Computed values

Within r²SCAN+rVV10, a single Cu adatom on Pt(100) is found to have a shortest distance to an Pt atom at the transition state of the lowest-barrier hop of 2.39 Å, a hTS of the easiest hop (zero at the clean surface's outermost atom) of 1.88 Å, a net Bader charge at the saddle point of the lowest-energy hopping path of 0.36 e and an absolute Hirshfeld spin moment of the adatom at the saddle point of the easiest hop of 0.00 μB.